| crystal | space group | system | functional | remark | result |
|---|---|---|---|---|---|
| Mo(110)/w-Al0.67Sc0.33N(0001)/Mo(110) capacitor in short circuit | - | 8 cation planes thick, ordered alloy with zigzag chains of the rarer cation, bcc Mo strained to fit the film, abrupt single-domain model, with Nb in place of the metal of the electrode's first plane at its top interface, polarized toward the top interface | PBEsol on r²SCAN+rVV10 geometries | the same calculation in HSE06 missed its lab check | electron barrier (interface that the polarization points away from) 0.82 eV; electron barrier (interface that the polarization points toward) 1.10 eV; hole barrier (interface that the polarization points away from) 2.04 eV; hole barrier (interface that the polarization points toward) 1.75 eV |
| Si(001) 2×1 surface without co-adsorbates | - | reaction Al(CH3)2* → AlCH3* + CH3* (decomposition of an adsorbed fragment; the group's CH3 moves to a surface Si atom that is three or more bonds from its site, and its Al atom bonds to a surface Si atom that is two bonds from its site) at the two atoms of one dimer (Si-Al(CH3)2 and Si-CH3), 2.36 nm² cell | transition-state theory on HSE06-D3(BJ)//r²SCAN+rVV10 | r2SCAN+rVV10 missed its lab check on barriers; a state with two lone dangling bonds may have a lower, spin-polarized form; the reference surface relaxed to a lower form | log10 of the rate constant of crossing the barrier in s⁻¹ (400 °C) 10.3; log10 of the rate constant of crossing the barrier in s⁻¹ (600 °C) 10.7; log10 of the rate constant of crossing the barrier in s⁻¹ (800 °C) 11.0; log10 of the rate constant of crossing the barrier in s⁻¹ (1000 °C) 11.1 |
| a-InZnO (In:Zn = 1:3) | - | O atom (of a hydroxyl; neighbours Zn at 2.12 Å (which has 4 O), In at 2.21 Å (6 O), In at 2.27 Å (4 O); H at 0.969 Å; 0.97 Å from the defect) at an O vacancy holding two H (charge +2; as one H on metal and a hydroxyl; the missing O was bonded to 1 In and 3 Zn; nearest metals In at 1.9 Å, Zn at 2.2 Å, Zn at 2.2 Å, Zn at 2.3 Å and In at 3.3 Å) | LAK on r²SCAN geometries | such values missed their lab check; a learned potential made the glass | quadrupole coupling C_Q of ¹⁷O -6.64 MHz; field-gradient asymmetry η 0.06 |
| the gas-phase reaction Hf(CH3O)3Cp + SiH(OSiH3)3 → Hf(Si(OSiH3)3)(CH3O)3 + CpH | - | second reactant: a molecular model of a hydride; surface modeled: silica | transition-state theory with Eckart tunneling on PBE0-D3(BJ)//ωB97X-D3(BJ) | not checked against measurements; another of the model's groups binds in the highest saddle, which may lie too low | log10 of the rate constant in cm³ molecule⁻¹ s⁻¹ (100 °C, high-pressure limit) -49.3; log10 of the rate constant in cm³ molecule⁻¹ s⁻¹ (200 °C, high-pressure limit) -42.4; log10 of the rate constant in cm³ molecule⁻¹ s⁻¹ (300 °C, high-pressure limit) -37.9; log10 of the rate constant in cm³ molecule⁻¹ s⁻¹ (400 °C, high-pressure limit) -34.7 |
| cubic boron nitride | - | nitrogen-on-boron antisite, charge 0, C3v symmetry, atom: the defect's N, with 3 N as neighbours | r2SCAN | - | single-atom (Einstein) wavenumber (stiffest axis, with all other atoms held) 981 cm-1; single-atom (Einstein) wavenumber (middle axis, with all other atoms held) 972 cm-1; single-atom (Einstein) wavenumber (softest axis, with all other atoms held) 513 cm-1 |
| SiH3N(CH3)2* → SiH2N(CH3)2* + H* step on a NiSi(111) slab with Ni/Si termination and 1.9 Me-amd per nm² already adsorbed | - | 1.54 nm² cell, Me-amd: N,N'-dimethylacetamidinate | optB88-vdW//rev-vdW-DF2 | the same calculation in rev-vdW-DF2 missed its lab check on clean surfaces' barriers; the layer rearranges into a higher form than its reference, and a lower one may exist; an adsorbed state may be short-lived; the search may have missed a lower arrangement of the layer | activation barrier from the adsorbed reactant 0.39 eV |
| hexagonal gallium nitride | - | substitutional manganese impurity at the gallium site complexed with a substitutional magnesium impurity at the gallium site, charge +1, spin 1, about Cs symmetry, nucleus: Ga with 4 N at 1.92 to 2.04 Å, 3.2 Å from the atom with the most spin, mean of 2 alike | r²SCAN on HSE06 geometries | the isotropic part lacks core polarization; in a test radical the isotropic part was over 25% off the all-electron value | isotropic ⁶⁹Ga hyperfine coupling a 27.7 MHz; axial ⁶⁹Ga hyperfine coupling b (A∥ = a + 2b) 2.18 MHz |
| low-density amorphous InGaZnO4 (5.53 g/cm³) | - | O atom (neighbours Ga at 1.83 Å (which has 4 O), Ga at 1.85 Å (4 O), Zn at 2.06 Å (4 O)), defect-free, quenched sample 8, 1 eV broadening, energy scale calibrated to ZnO's measured peak | LAK with a full core hole on r²SCAN geometries | not checked against measurements; a learned potential made the glass | peak cross-section of the O K-edge absorption (1st of 3 peaks) 1.20 Mb; peak cross-section of the O K-edge absorption (2nd of 3 peaks) 0.86 Mb; peak cross-section of the O K-edge absorption (3rd of 3 peaks) 0.42 Mb |
| alpha-alumina | R-3c, no. 167 | native oxygen interstitial complexed with a substitutional germanium impurity at the aluminum site, charge 0, spin 1/2, about C1 symmetry, nucleus: Ge with 6 O at 1.83 to 2.03 Å, part of the defect, 2.77 Å from the atom with the most spin | r²SCAN on HSE06 geometries | this charge is never the stable one; the isotropic part lacks core polarization | isotropic ⁷³Ge hyperfine coupling a 9.30 MHz; axial ⁷³Ge hyperfine coupling b (A∥ = a + 2b) 0.24 MHz |
| cubic Y2O3 | Ia-3 | Cl on O's site, net spin 1 μB at charge 0 and 2 μB at charge -1 | r2SCAN | such values missed their lab check | relaxation energy (charge 0, from the geometry of charge -1) 1.17 eV; Huang Rhys factor (charge 0, from the geometry of charge -1) 31; effective phonon energy (charge 0, along the 0/-1 configuration coordinate) 33 meV; effective phonon energy (charge -1, along the 0/-1 configuration coordinate) 32 meV |
| La2Si2O7 (amorphous) | - | reaction La-O + NH3 → La-NH2 + H-O of one molecule with one La-O bond, at one 2.64 Å bond picked as typical, with the attacked La bonded to 8 O, and the leaving O to 1 Si and 3 La at angles of 94°, 98° and 113° to the bond | r²SCAN on r²SCAN+rVV10 geometries | barely checked against measurements; a learned potential made the glass; other bonds change too; probably about 0.2 eV too low, to judge by coupled cluster on molecules; the search is unsure in glasses with a metal; the attacked bond doesn't fully break; a higher saddle may lie on the way | transition-state energy (relative to the free gas and the empty glass) 1.99 eV; activation barrier (from the molecule's lowest state beside the bond) 1.57 eV |
| amorphous mixed oxide of indium, gallium and zinc in the atomic proportions 1:3:6 | - | Zn atom (bonded to 4 O; to 5 O without the defect; 3.38 Å from the defect) at interstitial H (charge -1; as H on metal; nearest metals Zn at 1.7 Å, Zn at 1.7 Å, Ga at 2.9 Å, Zn at 3.1 Å and Ga at 3.4 Å) | HSE06 on r²SCAN geometries | such values missed their lab check; a learned potential made the glass; usually not the lowest form at this charge | quadrupole coupling C_Q of ⁶⁷Zn -14.3 MHz |